DFT results

amorphous Ga-Zn-O with Ga:Zn = 1:2, Zn atom (with a share of the trapped electrons; neighbours O at 1.94, 2.00 and 2.09 Å; nearest metal Ga at 2.40 Å; 4.02 Å from the defect) at interstitial H (charge -1; as a hydroxyl; nearest metals Zn at 2.2 Å, Zn at 2.4 Å, Zn at 2.5 Å, Zn at 2.6 Å and Zn at 2.7 Å) by HSE06 on r2SCAN geometries (remark: such values missed their lab check; a learned potential made the glass; metals trap two of the electrons, and in HSE06 such forms are almost never as stable as charge +1; includes a lasting rearrangement of the glass) → ⁶⁷Zn quadrupolar coupling constant C_Q -20.4 MHz, electric field gradient asymmetry parameter 0.27
amorphous In-Zn-O with In:Zn = 1:5, Zn atom (bonded to 4 O; 3.65 Å from the defect) at interstitial H (charge +1; as a hydroxyl; nearest metals Zn at 2.3 Å, Zn at 2.4 Å, In at 2.5 Å, In at 2.7 Å and Zn at 2.9 Å) by HSE06 on r2SCAN geometries (remark: such values missed their lab check; a learned potential made the glass) → ⁶⁷Zn quadrupolar coupling constant C_Q 13.3 MHz
amorphous Ga-Zn-O with Ga:Zn = 1:5, Zn atom (bonded to 4 O; 3.64 Å from the defect) at interstitial H (charge +1; as a hydroxyl; nearest metals Zn at 2.3 Å, Zn at 2.5 Å, Zn at 2.5 Å, Zn at 2.6 Å and Zn at 2.7 Å) by HSE06 on r2SCAN geometries (remark: such values missed their lab check; a learned potential made the glass; the sign means little, as η is near 1) → ⁶⁷Zn quadrupolar coupling constant C_Q -16.7 MHz
amorphous In-Zn-O with In:Zn = 1:2, Zn atom (bonded to 4 O; to 5 O without the defect; 3.81 Å from the defect) at an O vacancy holding one H (charge +1; as H on metal; the missing O was bonded to 3 In and 2 Zn; nearest metals Zn at 1.9 Å, In at 2.1 Å, In at 2.5 Å, In at 2.7 Å and Zn at 2.7 Å) by DFT (r2SCAN) (remark: such values missed their lab check; a learned potential made the glass) → ⁶⁷Zn quadrupolar coupling constant C_Q 22.4 MHz, electric field gradient asymmetry parameter 0.59
amorphous indium gallium zinc oxide with an atomic ratio of In:Ga:Zn = 1:3:6, Zn atom (bonded to 4 O; to 5 O without the defect; 3.43 Å from the defect) at an O vacancy (charge +2; the missing O was bonded to 1 Ga and 3 Zn; nearest metals Zn at 2.2 Å, Ga at 2.3 Å, Zn at 2.5 Å, Zn at 2.6 Å and Ga at 3.1 Å) by DFT (r2SCAN) (remark: such values missed their lab check; a learned potential made the glass; includes a lasting rearrangement of the glass) → ⁶⁷Zn quadrupolar coupling constant C_Q 21.2 MHz, electric field gradient asymmetry parameter 0.45
amorphous In-Zn-O with In:Zn = 1:3, Zn atom (bonded to 4 O; 3.55 Å from the defect) at interstitial H (charge -1; as a hydroxyl; nearest metals Zn at 2.3 Å, Zn at 2.4 Å, Zn at 2.4 Å, In at 2.7 Å and Zn at 2.8 Å) by LAK on r2SCAN geometries (remark: such values missed their lab check; a learned potential made the glass; it may ionize in a larger cell; metals trap two of the electrons, and in HSE06 such forms are almost never as stable as charge +1; includes a lasting rearrangement of the glass) → ⁶⁷Zn quadrupolar coupling constant C_Q -22.1 MHz
amorphous Ga-Zn-O with Ga:Zn = 2:1, Zn atom (bonded to 4 O; 2.63 Å from the defect) at interstitial H (charge +1; as a hydroxyl; nearest metals Ga at 2.5 Å, Zn at 2.6 Å, Ga at 3.2 Å, Zn at 3.3 Å and Ga at 3.3 Å) by HSE06 on r2SCAN geometries (remark: such values missed their lab check; a learned potential made the glass; includes a lasting rearrangement of the glass) → ⁶⁷Zn quadrupolar coupling constant C_Q 33.9 MHz
amorphous Ga-Zn-O with Ga:Zn = 1:1, Zn atom (bonded to 4 O; 3.61 Å from the defect) at interstitial H (charge -1; as H on metal; nearest metals Zn at 1.7 Å, Zn at 1.8 Å, Zn at 2.3 Å, Zn at 2.4 Å and Zn at 2.7 Å) by HSE06 on r2SCAN geometries (remark: such values missed their lab check; a learned potential made the glass; usually not the lowest form at this charge; includes a lasting rearrangement of the glass) → ⁶⁷Zn quadrupolar coupling constant C_Q -19.3 MHz